{"compound": "MgNiMnF6", "space_group": "Pna21", "method": "Boltzmann equation in r2SCAN+U", "remark": "without scattering by spins", "r2SCAN+U Boltzmann-transport phonon thermal conductivity anisotropy factor (highest/lowest direction) at T = 300 K": 1.38, "lattice thermal conductivity along the least conductive direction at 300 K (BTE, r2SCAN+U) [W/mK]": 4.14, "mean phonon thermal conductivity κph at 300 K calculated using r2SCAN with a Hubbard U correction [W/mK]": 5.10}
{"compound": "TiTaVO6", "space_group": "Pc", "method": "Boltzmann equation in r2SCAN+U", "remark": "without scattering by spins", "r2SCAN+U Boltzmann-transport phonon thermal conductivity anisotropy factor (highest/lowest direction) at T = 300 K": 1.53, "lattice thermal conductivity along the least conductive direction at 300 K (BTE, r2SCAN+U) [W/mK]": 3.43, "mean phonon thermal conductivity κph at 300 K calculated using r2SCAN with a Hubbard U correction [W/mK]": 4.31}